r²SCAN ΔSCF run on monoclinic O2Zr (P2_1/c, No. 14), Pb_Zr defect, charge 0, atom: Zr with 7 O at 2.05 to 2.28 Å, 3.5 Å from the defect (remark: such values missed their lab check, which had only other elements) finished: ΔEB(Zr 3d) relative to the perfect crystal = -0.08 eV, initial-state contribution to the Zr 3d core-level shift relative to the perfect crystal = -0.08 eV, final-state contribution to the Zr 3d core-level shift relative to the perfect crystal = 0.00 eV